Computed values

tetragonal Li$_2$LuYFe$_2$H$_{12}$ (space group I$\bar{4}$2d) was studied in DFT-PBEsol, where its E$_f$ equals -0.57 eV atom⁻¹.
tetragonal V$_2$WRe (space group P4/mmm) was studied in the bands' velocities (r2SCAN, with PBEsol's spin-orbit correction), where its r²SCAN intraband plasma frequency with spin-orbit coupling correction, if any equals 6.56 eV.
Within DFT (r2SCAN), CoSi3 (space group P-3m1) is found to have an E$_f$ of -0.21 eV atom⁻¹.
tetragonal CuAl$_2$ (space group P4/mmm) was studied in DFT (r2SCAN), where its line resistivity at 8 nm linewidth and 300 K (square cross-section, r2SCAN with any spin-orbit coupling correction) equals 12.5 μΩ cm, its electron Drude lifetime τ$_D$ at T = 300 K from r2SCAN, with spin–orbit correction if any equals 15.6 fs, its phonon-limited resistivity at 77 K from the Ziman formula (r2SCAN, including any spin-orbit correction) equals 0.79 μΩ cm, its r²SCAN intraband plasma frequency with spin-orbit coupling correction, if any equals 7.30 eV, its (1/ρ)(dρ/dT) of the phonon-limited resistivity at 300 K in r2SCAN with any SOC correction equals 0.384 % per K and its resistivity anisotropy ρ$_{max}$/ρ$_{min}$ (r2SCAN, with any spin-orbit correction) equals 2.53.
Within DFT (r2SCAN), Nd2PdPtO5 (space group P42/m) is found to have a phonon thermal conductivity κ$_{ph}$ in the direction where it is highest, from the Boltzmann equation with r2SCAN at 300 K of 8.26 W m⁻¹ K⁻¹.
rhombohedral BaEuF$_4$ (space group R$\bar{3}$m) was studied in DFT (r2SCAN), where its theoretical E$_g$ equals 0.33 eV.
Within r2SCAN+rVV10, from the Fermi surface, tetragonal Nb$_4$NiP (space group P4/mcc) is found to have an average unscreened plasma frequency of 2.94 eV.
Within DFT (r2SCAN), a (0001)-oriented surface of rhombohedral KNb(BO$_3$)$_2$ (space group R$\bar{3}$) is found to have a VBM depth below vacuum of 4.95 eV.
TaNi2B2 (space group I4/mmm) was studied in DFT (r2SCAN), where its volume per atom equals 9.6 A^3/atom.
Within DFT-PBEsol, hexagonal ZrRhSi (space group P$\bar{6}$2m) is found to have a volume per atom of 15.7 A^3/atom.
Co3FeO4 (space group Pm-3m) was studied in DFT (r2SCAN), where its theoretical E$_g$ equals 0.12 eV.
orthorhombic YGeTe$_3$ (space group Cmc2$_1$) (temperature: 300, mass of: Ge, mass: 207.0) was studied in Boltzmann equation in r2SCAN+rVV10, with Ge's mass set to 207, where its r2SCAN Boltzmann-transport lattice thermal conductivity κ$_{lat}$ at 300 K, averaged over x, y and z, with the mass of one element artificially changed equals 2.57 W m⁻¹ K⁻¹, its lattice thermal conductivity along the most conductive direction at 300 K (BTE, r2SCAN, atomic mass of one element changed) equals 3.42 W m⁻¹ K⁻¹, its lattice thermal conductivity along the least conductive direction at 300 K (BTE, r2SCAN, one element's atomic mass modified) equals 0.91 W m⁻¹ K⁻¹, its ratio of maximum to minimum directional lattice thermal conductivity at 300 K from the Boltzmann transport equation with r2SCAN and an altered atomic mass for one element equals 3.75, its κ$_{lat}$ (avg., isotopically pure, 300 K, r2SCAN-BTE, mass of one element modified) equals 2.62 W m⁻¹ K⁻¹ and its r²SCAN BTE mode-averaged phonon linewidth normalized by frequency at 300 K with mass substitution on one element equals 1.02 %.